{"compound": "PNBrCl", "space_group": "No. 8", "system": "1/1 superlattice", "method": "GLLB-SC", "remark": "doubtful", "mean electron mass [electron masses]": 3.43}
{"compound": "LaYAl2O6", "space_group": "No. 123", "system": "2/2 superlattice", "method": "LDA", "mean electron mass [electron masses]": 0.49}
{"compound": "CsBiS2", "space_group": "No. 160", "method": "PBEsol", "mean electron mass [electron masses]": 0.22}
{"compound": "LiCaCl3", "space_group": "No. 161", "method": "PBEsol", "mean electron mass [electron masses]": 0.44}
{"compound": "Sr2Li2BiSbTe6", "space_group": "Pm", "system": "1 + 1 superlattice", "method": "PBEsol", "mean electron mass [electron masses]": 0.18}
{"compound": "Cd2MgSe2Te", "space_group": "Imm2", "method": "HSE06", "mean electron mass [electron masses]": 0.14}
{"compound": "Pb2H2O2ClBr", "space_group": "No. 156", "method": "TASK", "remark": "doubtful", "mean electron mass [electron masses]": 0.60}
{"compound": "YBiO3", "space_group": "No. 156", "system": "1/1 superlattice", "method": "PBEsol", "mean electron mass [electron masses]": 0.50}
{"compound": "Cu2CdGeSe2S2", "space_group": "Fmm2", "system": "1 + 1 superlattice", "method": "r2SCAN", "mean electron mass [electron masses]": 0.10}
{"compound": "Mg2Sn2SbPAs2", "space_group": "No. 1", "system": "1/1 superlattice", "method": "PBEsol", "mean electron mass [electron masses]": 0.06}
{"compound": "Na2SrCaSb2", "space_group": "P-4m2", "system": "1 + 1 superlattice", "method": "LDA", "mean electron mass [electron masses]": 0.17}
{"compound": "KAlSb", "space_group": "No. 12", "method": "PBEsol", "mean electron mass [electron masses]": 0.32}
{"compound": "Ga2TeSSe", "space_group": "Cc", "method": "r2SCAN", "remark": "doubtful", "mean electron mass [electron masses]": 0.59}
{"compound": "AlGaN2", "space_group": "P3m1", "system": "1 + 1 superlattice", "method": "PBEsol", "mean electron mass [electron masses]": 0.23}
{"compound": "Ba2OTe", "space_group": "P4/nmm", "method": "SCAN", "mean electron mass [electron masses]": 0.38}
{"compound": "CuBSeS", "space_group": "I212121", "system": "1 + 1 superlattice", "method": "TASK", "remark": "doubtful", "mean electron mass [electron masses]": 0.41}
{"compound": "ThPbS3", "space_group": "No. 11", "method": "r2SCAN", "mean electron mass [electron masses]": 1.19}
{"compound": "YScTa2Ir4Sb4", "space_group": "No. 4", "system": "2/2 superlattice", "method": "HLE17", "mean electron mass [electron masses]": 0.69}
{"compound": "wolframite-type GaNbO4", "method": "r2SCAN", "mean electron mass [electron masses]": 1.08}
{"compound": "Ca2MgBeSb2H2", "space_group": "No. 156", "system": "1/1 superlattice", "method": "TM", "mean electron mass [electron masses]": 0.36}
{"compound": "Mg4ZnHgAs4", "space_group": "No. 156", "system": "1/1 superlattice", "method": "WC", "remark": "doubtful: the gap is so narrow that the bands may be inverted", "mean electron mass [electron masses]": 0.04}
{"compound": "Cs6TeSe5", "space_group": "No. 157", "method": "PBEsol", "remark": "doubtful", "mean electron mass [electron masses]": 0.30}
{"compound": "SnPbMg2Se2Te2", "space_group": "No. 156", "system": "1/1 superlattice", "method": "r2SCAN", "remark": "doubtful", "mean electron mass [electron masses]": 0.36}
{"compound": "Li2Nb2FeRuPb2", "space_group": "No. 115", "system": "1/1 superlattice", "method": "PBEsol", "remark": "doubtful", "mean electron mass [electron masses]": 0.43}
{"compound": "ZnSnAsP", "space_group": "No. 24", "system": "1/1 superlattice", "method": "mBEEF", "mean electron mass [electron masses]": 0.06}
{"compound": "In3GaSe2S2", "space_group": "Pm", "method": "PBEsol+D3(BJ)", "mean electron mass [electron masses]": 0.22}
{"compound": "zinc-blende GeC", "space_group": "F-43m", "method": "PBEsol", "mean electron mass [electron masses]": 0.32}
{"compound": "ZrTiGe2O8", "space_group": "No. 119", "system": "1/1 superlattice", "method": "r2SCAN", "remark": "doubtful", "mean electron mass [electron masses]": 3.94}
{"compound": "In2GaAlSb2As2", "space_group": "No. 8", "system": "2/2 superlattice", "method": "r2SCAN", "mean electron mass [electron masses]": 0.04}
{"compound": "Rh2BiSbS2", "space_group": "P21", "system": "2 + 2 superlattice", "method": "PBEsol", "mean electron mass [electron masses]": 0.34}
{"compound": "post-perovskite MgGeO3", "method": "LDA", "mean electron mass [electron masses]": 0.29}
{"compound": "Rb2KCu3AsP", "space_group": "No. 160", "method": "LDA", "mean electron mass [electron masses]": 0.47}